First-principles data

Compound  Space group  System  observed  Method  Remark  Conduction band minimum below the vacuum level [eV]
Co2Ge3O8  C2/m  (110) surface, 14.7 Å film  -  HSE06  -  4.1
vanadium niobium oxide (VNbO4)  C2/m, #12  (110) slab, 3.7 Å thick film  -  r2SCAN  -  4.4
thallium cadmium chromium chloride (TlCdCrCl6)  P312, #149  (11-20) slab, 13.0 Å thick film  -  HSE12  -  4.8
BiIn2SbTe6  Pm, #6  two-dimensional (2D) nanosheet, 2-layer  -  rVV10  doubtful  4.9
Li2Cu2TiS4  I-42m  (001) surface, 5.6 Å film  -  HSE06  -  2.1
titanium tin sulfide (TiSn3S8)  P2/m, #10  two-dimensional (2D) nanosheet, 2-layer  -  HSE06+D3  -  5.7
Ga4Se3S  C2/m, #12  two-dimensional (2D) nanosheet, 3-layer  -  rVV10  doubtful  4.5
barium strontium cadmium arsenide (BaSrCdAs2)  Cmc21, #36  (100) slab, 9.0 Å thick film  -  PBEsol  -  3.1
ScBi3O6  P21/c  (010) surface, 6.2 Å film  -  HSE06  -  2.8
silver chromium gallium fluoride (Ag2CrGaF8)  Cmmm, #65  (010) slab, 11.4 Å thick film  -  LDA  -  5.4
FrCuO  Cmcm  (100) surface, 6.1 Å film  -  r2SCAN  -  1.0
Bi2SSe2  Pnma  (010) surface, 8.1 Å film  -  PBEsol  -  4.2
mercury zinc sulfide (HgZn2S3)  -  (11-20) thin film, thickness ≈ 8 Å, indices referred to the ordered cell, Te substituted for the outermost S  -  PBEsol+D3(BJ)  -  3.9
BaCuBi intermetallic  I41md, #109  (110) slab, 8.3 Å thick film  -  r2SCAN  -  3.1
BeCN2  I-42d, #122  (110) slab, 10.9 Å thick film  -  r2SCAN  -  2.0
calcium magnesium arsenide (CaMg5As4)  P-3m1, #164  (11-20) slab, 6.4 Å thick film  -  PBEsol  -  4.0
bismuth indium selenide (BiInSe3)  Pnma, #62  (001) slab, 13.5 Å thick film  -  LDA  -  4.5
BaTiO3  C2/m  (001) surface, 18.1 Å film  BaTiO3 (phase not stated): electron affinity = 3.82 eV (conduction band minimum relative to vacuum)  r2SCAN+D3(BJ)-ATM  -  2.8
Ga3PSb2  P3m1, #156  (11-20) slab, 8.3 Å thick film  -  r2SCAN  -  4.0
Li2BrI  I-42d, #122  (110) slab, 6.4 Å thick film  -  HSE06  -  1.7
Cs2ReFBr5  I4mm, #107  (100) slab, 3.7 Å thick film  -  HSE06  not the ground state  3.5
Mo5Se8Te2  -  neutral Se vacancy defect (VSe) (site 7 of 8) in a sheet, periodic cell with 30 atoms  -  PBEsol  -  4.3
lead cadmium sulfide (Pb3CdS4)  Imm2, #44  (100) slab, 6.1 Å thick film  -  HSE06  -  4.2
CoI2O6  P21, #4  (100) slab, 10.8 Å thick film  -  r2SCAN  -  3.8